At the optB88-vdW//rev-vdW-DF2 level, the reaction AlH(CH3)2* → Al(CH3)2* + H* on Al/Ir-terminated IrAl(110) precovered with 9.8 F per nm² (1.02 nm² cell) (remark: the same calculation in rev-vdW-DF2 missed its lab check on clean surfaces' barriers; the surface itself rearranges; an adsorbed state may be short-lived; the layer has a lower arrangement that the search missed; the saddle has no imaginary mode on a rigid slab; the layer rearranges into a higher form than its reference, and a lower one may exist; the search may have missed a lower arrangement of the layer; may include a further rebuilding of the surface) shows a transition-state energy relative to the separately adsorbed products of 0.48 eV.

According to optB88-vdW//rev-vdW-DF2, the reaction H2* → 2 H* on Mo(321) precovered with 3.0 (CH3)3CN per nm² (1.67 nm² cell) (remark: the same calculation in rev-vdW-DF2 missed its lab check on clean surfaces' barriers; the layer has a lower arrangement that the search missed; the layer rearranges into a higher form than its reference, and a lower one may exist; the search may have missed a lower arrangement of the layer) has a transition-state energy relative to the separately adsorbed products of 1.55 eV and an ETS relative to the gas-phase reactant of -0.14 eV.

At the optB88-vdW//rev-vdW-DF2 level, the reaction SiH3Cl* → SiH3* + Cl* on Ni/Si-terminated NiSi(111) precovered with 1.9 (Cp) per nm² (1.54 nm² cell) (remark: the same calculation in rev-vdW-DF2 missed its lab check on clean surfaces' barriers) shows a transition-state energy relative to the separately adsorbed products of 1.67 eV and an ETS relative to the gas-phase reactant of -0.28 eV.

At the r2SCAN+rVV10//rev-vdW-DF2 level, the reaction C6H6* → cyclo[CCHCHCHCHCH]* + H* on Ru/Si-terminated CsCl-type RuSi(110) precovered with 14.4 Si per nm² (surface cell area 0.97 nm²) (remark: the same calculation in rev-vdW-DF2 missed its lab check on clean surfaces' barriers; the surface itself rearranges) shows a transition-state energy relative to the separately adsorbed products of 1.36 eV.

At the RPBE//rev-vdW-DF2 level, the reaction SiHCl3* → SiHCl2* + Cl* on Si-terminated PtSi(011) (axes b < a < c) precovered with 3.8 CH3 per nm² (surface cell area 1.58 nm²) (remark: the saddle is mainly another motion than the bond's breaking) shows a transition-state energy relative to the separately adsorbed products of 1.98 eV and an ETS relative to the gas-phase reactant of 1.01 eV.

At the rev-vdW-DF2 level, AlH(CH3)2(ads) → AlH(CH3)(ads) + CH3(ads) on RhAl(110) (Al/Rh termination, Al precoverage 15.8 nm⁻²) (surface cell area 1.01 nm²) (remark: this method missed its lab check on clean surfaces' barriers; the surface itself rearranges; an adsorbed state may be short-lived) shows a transition-state energy relative to the separately adsorbed products of 0.18 eV.

At the RPBE//rev-vdW-DF2 level, the dissociation of adsorbed MoCl5 into adsorbed MoCl4 and Cl on Mo-covered, Si-terminated tetragonal MoSi2(112) (19.4 Mo nm⁻²) (surface cell area 1.24 nm²) (remark: an adsorbed state may be short-lived; it may split as it lands; the surface itself rearranges; the layer rearranges into a lower form than its reference; the saddle has no imaginary mode on a rigid slab; further bonds break past the saddle) shows a transition-state energy relative to the separately adsorbed products of 2.23 eV.

According to RPBE//rev-vdW-DF2, the reaction SiH3Cl* → SiH2Cl* + H* on Si-terminated NbSi2(10-12) precovered with 13.7 Si per nm² (1.53 nm² cell) (remark: the surface itself rearranges; the layer has a lower arrangement that the search missed) has a transition-state energy relative to the separately adsorbed products of 1.62 eV.

According to rev-vdW-DF2, the surface reaction H2(ads) + F(ads) → HF(ads) + H(ads) on Ir(211) bearing 14.6 preadsorbed F per nm² (surface cell area 1.09 nm²) (remark: this method missed its lab check on clean surfaces' barriers; an adsorbed state may be short-lived; the layer rearranges into a lower form than its reference; the layer has a lower arrangement that the search missed; the layer rearranges into a higher form than its reference, and a lower one may exist; the top lies below the separated reactants or products) has a transition-state energy relative to the separately adsorbed products of 1.56 eV.

At the optB88-vdW//rev-vdW-DF2 level, the reaction SiH3Cl* → SiH3* + Cl* on Si-terminated TaSi2(10-12) precovered with 9.2 Cl per nm² (1.53 nm² cell) (remark: the same calculation in rev-vdW-DF2 missed its lab check on clean surfaces' barriers; the surface itself rearranges; the layer rearranges into a higher form than its reference, and a lower one may exist; an adsorbed state may be short-lived; the layer has a lower arrangement that the search missed; the barrier may be too high, as the path starts above the reactants' lowest state; counts from the reactant's rearranged layer; the top may be too high, as its layer is in a higher form than the reactant's; may include a further rebuilding of the surface; the layer is metastable) shows a transition-state energy relative to the separately adsorbed products of 1.40 eV.

At the RPBE//rev-vdW-DF2 level, the reaction Si3H8* → SiH3SiH2SiH2* + H* on Si-terminated MnP-type RhSi(011) (axes b < a < c) precovered with 4.4 PF3 per nm² (surface cell area 1.58 nm²) (remark: the saddle has no imaginary mode on a rigid slab) shows a transition-state energy relative to the separately adsorbed products of 0.32 eV.

According to optB88-vdW//rev-vdW-DF2, the reaction SiH4* → SiH3* + H* on Ru(0001) precovered with 3.1 Me-amd per nm² (1.59 nm² cell, Me-amd: N,N'-dimethylacetamidinate) (remark: the same calculation in rev-vdW-DF2 missed its lab check on clean surfaces' barriers) has a transition-state energy relative to the separately adsorbed products of 0.78 eV.

According to rev-vdW-DF2, SiH2Cl2* → SiH2Cl* + Cl* on Co/Si-terminated CoSi(100) with 1.3 iPr-amd per nm² (1.56 nm² cell, iPr-amd: N,N'-diisopropylacetamidinate) (remark: this method missed its lab check on clean surfaces' barriers; the barrier may be too high, as the path starts above the reactants' lowest state) has a transition-state energy relative to the separately adsorbed products of 0.97 eV and an ETS relative to the gas-phase reactant of -1.19 eV.

According to r2SCAN+rVV10//rev-vdW-DF2, the reaction Si3H8* → SiH3SiH2* + SiH3* on Si-terminated CoSi2(111) precovered with 1.8 PF3 per nm² (surface cell area 1.12 nm²) (remark: the same calculation in rev-vdW-DF2 missed its lab check on clean surfaces' barriers; an adsorbed state may be short-lived) has a transition-state energy relative to the separately adsorbed products of 2.51 eV.

According to optB88-vdW//rev-vdW-DF2, Si2H6* → 2 SiH3* on Si-terminated Mo3Si(110) with 3.7 N(CH3)2/nm² preadsorbed (surface cell area 1.35 nm²) (remark: the same calculation in rev-vdW-DF2 missed its lab check on clean surfaces' barriers; the layer rearranges into a higher form than its reference, and a lower one may exist; the search may have missed a lower arrangement of the layer) has a transition-state energy relative to the separately adsorbed products of 0.05 eV and an ETS relative to the gas-phase reactant of -1.17 eV.

According to rev-vdW-DF2, NiCl2* → NiCl* + Cl* on Al-precovered Al/Ni-terminated NiAl(110) (12.8 Al/nm²) (surface cell area 0.94 nm²) (remark: this method missed its lab check on clean surfaces' barriers; the surface itself rearranges) has a transition-state energy relative to the separately adsorbed products of 0.51 eV.